Formula	Symmetry	Case	Functional	Remark	Result
Ta2NbC3	Cmcm	-	r2SCAN	-	formation energy per atom -0.72 eV/atom
La2YBiTe2	Imm2	under uniaxial strain of -1.2% in the [001] direction	r2SCAN	-	a 4.578 Å; lattice parameter b 6.470 Å; cell parameter along the c axis 13.51 Å; mass density 6.896 g/cm³; average nearest-neighbor distance 3.183 Å; minimum first-shell distance around Te 3.134 Å
K6AsBi	P-6m2	-1% biaxial strain parallel to (10-10)	HSE06	-	theoretical E_gap 0.53 eV
CdAsP	C2	at 2 GPa	HSE06	-	theoretical E_gap 0.00 eV
SnHg3S4	P-43m	-	HISS	-	conduction-band effective mass 0.54 m0
Ta2IrNi8	C2/m	-	HSE06	-	theoretical E_gap 0.00 eV
TiW6Al	R-3m	-	PET-OMat-S (machine-learned potential)	-	arithmetic mean of the Voigt and Reuss shear moduli 78.36 GPa; E_VRH 212.2 GPa; single-crystal elastic constant C11 365.5 GPa; single-crystal elastic constant C12 197.6 GPa; single-crystal elastic constant C13 165.9 GPa; single-crystal elastic constant C33 395.4 GPa
Ba2Sr4N3H3	C2/m	(010) in-plane biaxial strain of +1.5%, no out-of-plane cell relaxation	HSE06	-	conduction-band effective mass 0.60 m0
Pb3Hg2Te5	R-3m	-	HSE06	-	theoretical E_gap 0.00 eV
Hf3TiS8	-	free-standing 2D crystal, +3% in-plane biaxial strain	TM	-	electron affinity χ 5.51 eV
Ba2AuCuAs2	P-6m2	-	LDA	-	mean density of states in a window of roughly ±0.2 eV centred on EF 0.114 states/eV per atom
foordite (tin niobate)	-	under uniaxial strain of -1.2% in the [100] direction	PBEsol	doubtful	conduction-band effective mass 1.56 m0
Ga2S2Te	Immm	-	PBEsol	-	mean density of states in a window of roughly ±0.2 eV centred on EF 0.224 states/eV per atom
Ir4Sb4SeS3	R3	-	PBEsol	-	formation energy per atom -0.52 eV/atom
ZrTiV3Co	R3m	-	PET-OMat-S (machine-learned potential)	-	lowest zone-center optical phonon frequency (negative if imaginary) 106.2 1/cm
Ca2AuO2Cl	R-3m	-1% biaxial strain parallel to (0001)	RS-DDH	doubtful: the k-points may have missed a band edge, or a crossing of bands	theoretical E_gap 4.75 eV